amorphous InGaZnO4 of low density (5.24 g/cm³), O atom (bonded to 1 Ga and 3 Zn; 4.00 Å from the defect) at interstitial H (charge -1; as H on metal; nearest metals Ga at 1.6 Å, Ga at 1.8 Å, Ga at 2.6 Å, Zn at 2.7 Å and Zn at 3.4 Å) / r²SCAN (remark: not checked against measurements; a learned potential made the glass; usually not the lowest form at this charge; without the cell's charged background, about 0.2 eV higher per unit of positive charge; with the core hole its sign may differ) / initial-state ΔBE(O 1s) vs. the O mean in the defect-free film 0.37 eV / initial-state contribution to the O 1s binding energy shift, referenced to the same atom with no defect present -0.03 eV
amorphous InGaZnO_x (In/Ga/Zn molar ratio 1/2/1), O atom (bonded to 2 In and 2 Ga; 2.61 Å from the defect) at an O vacancy holding one H (charge +1; as H on metal; the missing O was bonded to 3 In and 1 Ga; nearest metals In at 1.9 Å, In at 2.5 Å, In at 2.6 Å, Ga at 2.7 Å and Zn at 3.0 Å) / r²SCAN (remark: not checked against measurements; a learned potential made the glass; includes a lasting rearrangement of the glass; without the cell's charged background, about 0.2 eV higher per unit of positive charge; with the core hole its sign may differ) / initial-state ΔBE(O 1s) vs. the O mean in the defect-free film 0.99 eV / initial-state contribution to the O 1s binding energy shift, referenced to the same atom with no defect present 0.32 eV
amorphous InGaZnO_x (In/Ga/Zn molar ratio 4/1/1), O atom (bonded to 2 In and 2 Zn; 2.94 Å from the defect) at an O vacancy holding one H (charge -1; as H on metal; the missing O was bonded to 3 In and 1 Ga; nearest metals In at 1.6 Å, In at 1.7 Å, In at 2.5 Å, In at 3.3 Å and In at 3.4 Å) / r²SCAN (remark: not checked against measurements; a learned potential made the glass; it may ionize in a larger cell; metals trap two of the electrons, and in HSE06 such forms are almost never as stable as charge +1; without the cell's charged background, about 0.2 eV higher per unit of positive charge; with the core hole its sign may differ) / initial-state ΔBE(O 1s) vs. the O mean in the defect-free film -0.23 eV / initial-state contribution to the O 1s binding energy shift, referenced to the same atom with no defect present -0.20 eV
amorphous InGaZnO_x (In/Ga/Zn molar ratio 2/1/1), O atom (bonded to 1 In, 1 Ga and 1 Zn; 2.74 Å from the defect) (the higher in shift of 2 such) at an O vacancy (charge +2; the missing O was bonded to 1 In and 2 Ga; nearest metals In at 2.0 Å, Ga at 2.6 Å, Ga at 2.7 Å, Zn at 3.1 Å and Zn at 3.3 Å) / r²SCAN (remark: not checked against measurements; a learned potential made the glass; without the cell's charged background, about 0.2 eV higher per unit of positive charge; with the core hole its sign may differ) / initial-state ΔBE(O 1s) vs. the O mean in the defect-free film 0.20 eV / initial-state contribution to the O 1s binding energy shift, referenced to the same atom with no defect present 0.18 eV
amorphous InGaZnO_x (In/Ga/Zn molar ratio 1/1/4), O atom (bonded to 2 In and 2 Zn; 3.09 Å from the defect) at an O vacancy holding one H (charge -1; as H on metal; the missing O was bonded to 1 In and 2 Zn; nearest metals Zn at 1.9 Å, Zn at 1.9 Å, In at 2.5 Å, Zn at 3.0 Å and Ga at 3.1 Å) / r²SCAN (remark: not checked against measurements; a learned potential made the glass; metals trap two of the electrons, and in HSE06 such forms are almost never as stable as charge +1; includes a lasting rearrangement of the glass; without the cell's charged background, about 0.2 eV higher per unit of positive charge; with the core hole its sign may differ) / initial-state ΔBE(O 1s) vs. the O mean in the defect-free film 0.23 eV / initial-state contribution to the O 1s binding energy shift, referenced to the same atom with no defect present -0.02 eV
amorphous In-Ga-O with In:Ga = 1:2, O atom (bonded to 2 In and 1 Ga; 3.92 Å from the defect) at an O vacancy holding one H (charge +1; as H on metal; the missing O was bonded to 2 In and 2 Ga; nearest metals Ga at 1.8 Å, Ga at 2.2 Å, In at 2.3 Å, In at 2.7 Å and Ga at 3.5 Å) / r²SCAN (remark: not checked against measurements; a learned potential made the glass; includes a lasting rearrangement of the glass; without the cell's charged background, about 0.2 eV higher per unit of positive charge; with the core hole its sign may differ) / initial-state ΔBE(O 1s) vs. the O mean in the defect-free film -0.11 eV / initial-state contribution to the O 1s binding energy shift, referenced to the same atom with no defect present -0.04 eV
amorphous In-Ga-Zn oxide (In:Ga:Zn = 5:1:6), O atom (bonded to 4 Zn; 3.39 Å from the defect) at an O vacancy holding one H (charge +1; as H on metal; the missing O was bonded to 2 In and 2 Zn; nearest metals Zn at 2.0 Å, In at 2.3 Å, Zn at 2.4 Å, In at 2.5 Å and Zn at 2.9 Å) / r²SCAN (remark: not checked against measurements; a learned potential made the glass; without the cell's charged background, about 0.2 eV higher per unit of positive charge; with the core hole its sign may differ) / initial-state ΔBE(O 1s) vs. the O mean in the defect-free film 0.12 eV / initial-state contribution to the O 1s binding energy shift, referenced to the same atom with no defect present 0.26 eV
amorphous InGaZnO_x (In/Ga/Zn molar ratio 2/2/1), O atom (bonded to 1 In, 2 Ga and 1 Zn; to 1 In and 2 Ga without the defect; 3.47 Å from the defect) at interstitial H (charge +1; as a hydroxyl; nearest metals Ga at 2.4 Å, In at 2.5 Å, Ga at 2.5 Å, Zn at 2.6 Å and Ga at 2.9 Å) / r²SCAN (remark: not checked against measurements; a learned potential made the glass; without the cell's charged background, about 0.2 eV higher per unit of positive charge; with the core hole its sign may differ) / initial-state ΔBE(O 1s) vs. the O mean in the defect-free film 0.50 eV / initial-state contribution to the O 1s binding energy shift, referenced to the same atom with no defect present 0.62 eV
amorphous Ga-Zn oxide (Ga:Zn = 1:1), O atom (bonded to 1 Ga and 3 Zn; 2.62 Å from the defect) at interstitial H (charge +1; as a hydroxyl; nearest metals Ga at 2.2 Å, Zn at 2.4 Å, Zn at 2.5 Å, Zn at 2.6 Å and Ga at 2.7 Å) / r²SCAN (remark: not checked against measurements; a learned potential made the glass; without the cell's charged background, about 0.2 eV higher per unit of positive charge; with the core hole its sign may differ) / initial-state ΔBE(O 1s) vs. the O mean in the defect-free film -0.05 eV / initial-state contribution to the O 1s binding energy shift, referenced to the same atom with no defect present 0.22 eV
amorphous InGaZnO_x (In/Ga/Zn molar ratio 1/3/6), O atom (bonded to 1 Ga and 2 Zn; to 1 Ga and 3 Zn without the defect; 3.81 Å from the defect) at an O vacancy holding two H (charge 0; as two H on metals; the missing O was bonded to 1 In, 1 Ga and 2 Zn; nearest metals Ga at 1.8 Å, Zn at 1.8 Å, Zn at 2.5 Å, In at 2.9 Å and Zn at 3.5 Å) / r²SCAN (remark: not checked against measurements; a learned potential made the glass; includes a lasting rearrangement of the glass; with the core hole its sign may differ) / initial-state ΔBE(O 1s) vs. the O mean in the defect-free film -0.32 eV / initial-state contribution to the O 1s binding energy shift, referenced to the same atom with no defect present -0.87 eV
amorphous In-Zn-O with In:Zn = 1:1, O atom (bonded to 3 In and 1 Zn; 3.48 Å from the defect) at an O vacancy (charge +2; the missing O was bonded to 2 In and 2 Zn; nearest metals Zn at 2.1 Å, In at 2.3 Å, In at 2.5 Å, Zn at 3.0 Å and Zn at 3.1 Å) / r²SCAN (remark: not checked against measurements; a learned potential made the glass; without the cell's charged background, about 0.2 eV higher per unit of positive charge; with the core hole its sign may differ) / initial-state ΔBE(O 1s) vs. the O mean in the defect-free film 0.75 eV / initial-state contribution to the O 1s binding energy shift, referenced to the same atom with no defect present 0.16 eV
amorphous In-Zn-O with In:Zn = 5:1, O atom (bonded to 3 In and 1 Zn; 3.26 Å from the defect) at an O vacancy holding two H (charge +2; as one H on metal and a hydroxyl; the missing O was bonded to 4 In and 1 Zn; nearest metals Zn at 2.0 Å, In at 2.3 Å, In at 2.6 Å, In at 2.7 Å and In at 2.8 Å) / r²SCAN (remark: not checked against measurements; a learned potential made the glass; without the cell's charged background, about 0.2 eV higher per unit of positive charge; with the core hole its sign may differ) / initial-state ΔBE(O 1s) vs. the O mean in the defect-free film 0.03 eV / initial-state contribution to the O 1s binding energy shift, referenced to the same atom with no defect present 0.17 eV